Computed values

Hf3NbN3 (No. 160) by SevenNet-0 (machine-learned potential) -> lowest ω_opt(Γ) (< 0 if imaginary) 51.26 cm^-1
HfTiSe2Te2 (No. 164) by rVV10 -> lowest ω_opt(Γ) (< 0 if imaginary) 26.57 cm^-1
WTe3Se8 (R-3m), at 1 GPa by rVV10 -> lowest ω_opt(Γ) (< 0 if imaginary) 44.89 cm^-1
WIrGe (No. 216) by HISS+SOC -> lowest ω_opt(Γ) (< 0 if imaginary) 187.3 cm^-1
NaGaTe2 (No. 140) by PET-OMAD-S (machine-learned potential) -> lowest ω_opt(Γ) (< 0 if imaginary) 66.74 cm^-1
HfSeH2 (No. 160), -2.25% biaxial strain in the (0001) plane, other dimensions held by DFT (r2SCAN) -> lowest ω_opt(Γ) (< 0 if imaginary) 177.7 cm^-1
SiO2 (No. 14) by PET-OMat-S+D3(BJ) (machine-learned potential) -> lowest ω_opt(Γ) (< 0 if imaginary) 52.95 cm^-1
Hf2C (P-3m1) by BEEF-vdW -> lowest ω_opt(Γ) (< 0 if imaginary) 126.0 cm^-1
PbGe3Si (No. 44), on the lattice of SnGe3Si by PET-OMAD-S (machine-learned potential) -> lowest ω_opt(Γ) (< 0 if imaginary) 25.56 cm^-1
AgZnGaSe3 (No. 8) by DFT (r2SCAN) -> lowest ω_opt(Γ) (< 0 if imaginary) 34.95 cm^-1
Al3P2As (Imm2) by PET-OMat-S (machine-learned potential) -> lowest ω_opt(Γ) (< 0 if imaginary) 109.0 cm^-1, mean phonon thermal conductivity κph at a temperature of 300 K 42.06 W/m-K, isotopically pure lattice thermal conductivity κ_pure at room temperature, averaged over x, y and z 42.06 W/m-K
β-HgS, +1% uniaxial strain along [001], other dimensions held by BLYP -> lowest ω_opt(Γ) (< 0 if imaginary) 129.7 cm^-1